Formula; Space group; Functional; Result
VNiRuGe; I-4m2; DFT-r2SCAN; "main component Vzz of the EFG tensor at Ge 4.04 ×10²¹ V/m²; quadrupole asymmetry parameter for germanium 0.00; size of the Ge NMR quadrupolar coupling CQ 19.2 MHz; maximum germanium nuclear quadrupole resonance (NQR) frequency 3.19 MHz"
ScIrO₄ (scandium iridium oxide); P2₁/c, #14; DFT-r2SCAN; "main component Vzz of the EFG tensor at Sc -3.88 ×10²¹ V/m²; quadrupole asymmetry parameter for scandium 0.47; size of the Sc NMR quadrupolar coupling CQ 20.7 MHz; maximum scandium nuclear quadrupole resonance (NQR) frequency 4.32 MHz"
intermetallic Ca₂La₂Pt₃; R3̄m, #166; DFT-r2SCAN; "main component Vzz of the EFG tensor at Ca 1.88 ×10²¹ V/m²; quadrupole asymmetry parameter for calcium 0.00; size of the Ca NMR quadrupolar coupling CQ 1.85 MHz; maximum calcium nuclear quadrupole resonance (NQR) frequency 0.397 MHz; main component Vzz of the EFG tensor at La -4.16 ×10²¹ V/m²; quadrupole asymmetry parameter for lanthanum 0.00"
intermetallic Mo₂Rh₉Cu; P4/mmm, #123; DFT-r2SCAN; "main component Vzz of the EFG tensor at Mo 0.94 ×10²¹ V/m²; quadrupole asymmetry parameter for molybdenum 0.00; size of the Mo NMR quadrupolar coupling CQ 0.498 MHz; maximum molybdenum nuclear quadrupole resonance (NQR) frequency 0.149 MHz; main component Vzz of the EFG tensor at Cu 1.18 ×10²¹ V/m²; quadrupole asymmetry parameter for copper 0.00"